Formula; Symmetry; System; Method; Remark; Result
Si2N2O; Cmc21; Bi on Si's site, charge -2, spin 1/2, about C1 symmetry, nucleus: N with 2 Si at 1.64 Å, 2.65 Å from the atom with the most spin; HSE; this charge is never the stable one; "¹⁴N A-tensor eigenvalue of smallest magnitude 29.2 MHz; ¹⁴N principal hyperfine coupling constant (middle by magnitude) 29.3 MHz; ¹⁴N HFC tensor principal value of greatest magnitude 45.9 MHz; core polarisation term of the ¹⁴N isotropic HFCC -5.05 MHz"
alpha-Al2O3; R-3c; C on O's site, charge +4; r²SCAN; metastable, as the same atoms form a lower defect; "⟨q_Bader⟩ over 2 O atoms at 2.6 Å from the defect centre -1.65 e; Bader charge of one O atom 2.7 Å from the defect center -1.65 e; Bader charge of one Al atom 2.8 Å from the defect center 2.49 e; Bader charge of one O atom 2.9 Å from the defect center -1.67 e; Bader charge of one O atom 3.0 Å from the defect center -1.67 e; Bader charge of one O atom 3.1 Å from the defect center -1.67 e"
bare rutile TiO2(110); -; "F atom (in F4Mo; bonded to Mo; F-Mo 1.91 Å) of reacted MoF6 (split into F4MoO (with O from the slab, on O and Ti) and 2 × F (on Ti)), coverage 0.87 per nm²"; r2SCAN ΔSCF on r2SCAN+rVV10 geometries; "its lab check passed, but had no case like this; other products may be lower"; F 1s binding energy (referenced to the vacuum level of the adsorbate-free surface, calibrated to one measured line) 688.96 eV
α-cristobalite SiO2(101) slab with single (Q3) silanols at a coverage of 4.9 nm⁻²; -; "C atom (in a molecule with no bond to the surface; bonded to 3 H and Si; one of 3 alike) of intact adsorbed SiMe3(NH2), adsorbate coverage of 0.61 per nm²"; PBEsol ΔSCF on r2SCAN+rVV10 geometries; not checked against measurements; core-level C 1s binding-energy shift (relative to C bonded to 3 H and Si in gaseous SiMe3(NH2)) -0.02 eV
Ir(CH2CHCH2)3(ads) on CH2CHCH2-precovered Ir(211) with a CH2CHCH2 areal density of 2.2 × 10^14 cm⁻²; -; 1.82 nm² surface supercell; RPBE//rev-vdW-DF2; "a rough estimate, and no saddle; the path's top lies elsewhere"; E_pen through the adlayer (relative to the gas phase) 3.89 eV
O-substituted AlP (F-43m, P-site dopant fraction 6.25%, dopant concentration 1.5×10²¹ cm⁻³); -; neutral impurities periodically arranged on sites of 3m symmetry, undoped crystal's r2SCAN cell dimensions, no spin-orbit interaction; LAK on r2SCAN geometries; not checked against measurements; "fraction of the conduction band edge state on oxygen 1.7 %; CBM spin splitting (minority − majority) -0.117 eV"
InAl3As4; P-43m; interstitial C, an ordered alloy; r²SCAN; -; "C–Al nearest-neighbour bond length for charge +1 1.88 Å; C–As nearest-neighbour bond length for charge 0 1.93 Å; C–Al nearest-neighbour bond length for charge -1 1.91 Å; C–Al nearest-neighbour bond length for charge -2 1.93 Å"
monoclinic HfO2; -; Al substituting for Hf complexed with Cu at an interstitial site, charge 0, atom: O with 1 Al at 2.04 Å, 1 Cu at 2.10 Å and 2 Hf at 2.11 to 2.23 Å, 2.0 Å from the defect; HSE06 ΔSCF on r2SCAN geometries; such values missed their lab check; "O 1s binding energy shift with respect to the corresponding site in the pristine bulk -0.05 eV; O 1s XPS chemical shift vs. the mean of all oxygen sites in the defect-free crystal -0.31 eV"
PdSi; Pnma; interstitial O; r²SCAN; another form may be the real one; relaxation volume in a 192-site supercell 12.8 Å³
amorphous In-Ga-O with In:Ga = 3:1; -; "In atom (bonded to 6 O; 2.98 Å from the defect) at interstitial H (charge -1; as H on metal; nearest metals Ga at 1.6 Å, In at 2.3 Å, In at 3.0 Å, Ga at 3.4 Å and In at 3.5 Å)"; r²SCAN; "not checked against measurements; a learned potential made the glass; usually not the lowest form at this charge; includes a lasting rearrangement of the glass; without the cell's charged background, about 0.2 eV higher per unit of positive charge; with the core hole its sign may differ"; "initial-state In 1s core-level binding energy shift relative to the In average in the defect-free film -0.12 eV; initial-state ΔBE(In 1s) vs. the same atom without the defect 0.11 eV"
ZB GaN containing 8.33% beryllium and 8.33% hafnium (cation basis); -; zero stress, one Ga40Be4Hf4N48 special quasirandom structure (SQS); r2SCAN+rVV10; -; "mean qB(Ga) 1.64 e; mean qB(Hf) 2.31 e; mean qB(Be) 1.73 e; mean qB(N) -1.70 e"
4H-SiC; -; Rh substituting for C, 4H crystal with 1E20 cm-3 defects of charge -1, Rh sitting off the k-type C lattice site, carrier-phonon scattering omitted, orientation-averaged; HSE06 (partly with r2SCAN force constants) + T-matrix and Boltzmann transport; "the same calculation in r2SCAN missed its lab check on dopants that give free carriers; the defect's scattering is probably a little low; from a small supercell, whose images affect the defect strongly"; "200 K lattice thermal conductivity 224 W m⁻¹ K⁻¹; 400 K lattice thermal conductivity 114 W m⁻¹ K⁻¹; 600 K lattice thermal conductivity 81.8 W m⁻¹ K⁻¹"
Si0.5Ge0.5(100)-2×1 capped with one Cl per dimer atom; -; "etch step (*Ge)2SiCl2 + Cl(g) → (*Ge)SiCl3 + *Ge• (Cl• breaking the Si-Ge back bond, from the Si side; once the site has reacted with 1 Cl2), one Si at the site coordinated before the step to Cl at 2.03 and 2.09 Å and Ge at 2.37 and 2.43 Å, 1.22 nm² simulation cell"; HSE06-D3(BJ)//r2SCAN+rVV10; "not checked against measurements; includes the strain of a crowded layer; one random arrangement of the alloy; the path was followed in a higher electronic state; without the halogen atom's spin-orbit coupling"; reaction energy referenced to the separated reactants -2.67 eV
an O vacancy near the interface of amorphous ZrO2 on amorphous Al2O3; -; 3.2 Å into the amorphous ZrO2 from interface 1, at a site bonded to 3 Zr; TASK; "one site in one model; shallow levels aren't counted; a lower structure may be missing"; "lowest-formation-energy charge state with the Fermi level at the valence band edge of amorphous ZrO2 2 e; stable charge state at the CBM of amorphous ZrO2 0.00 e"
β-Si3N4(0001) surface terminated with 6.0 NH2 and 6.0 NH per nm²; -; "band of the Si-N stretch of NH2 bonded to Si (mixed with the motion of the slab's own bonds; 6 modes per cell) at the reacting site before the step N-MoF5* + NH3 → N-MoF4(NH2)* + HF (earlier: MoF6 binds at N-H and loses F as HF; one surface proton had also moved), 1.5 nm² supercell"; r2SCAN+rVV10; "not checked against measurements; less sure, as it couples to atoms that were held"; IIR per cell (E ⊥ surface) 76 km/mol
a-HfO2-coated a-InGa3Zn2O8; -; "O atom (bonded to 3 Hf at 2.05 to 2.30 Å; 2.6 Å from the defect's centre; 1.7 Å into the amorphous HfO2 from the interface) at an O vacancy (charge +2; 1.1 Å into the amorphous HfO2 from the interface) in a stack"; r2SCAN ΔSCF on HSE06 geometries; "atoms' shifts narrowly missed their lab check; one small model of the interface; includes a wider rearrangement of the stack"; change in the same atom's O 1s binding energy on introducing the defect 0.64 eV